formula  space group  system  method  calculated energy band gap [eV]
monoclinic C2 I4 O2 Pt2  C2/c, monoclinic  under biaxial strain of -1.6% in the (010) plane  r2SCAN+SOC  1.75
triclinic As4 Mg1 S8  P-1, triclinic  -  HSE06+D3(BJ)  0.00